First-principles data

* stannite-type Cu₂HgGeS₄, Cu-site Mg (Mg_Cu): r2SCAN with HSE06 band edges transition level above valence band (+1/0) 1.08 eV, transition level below conduction band (+1/0) 0.01 eV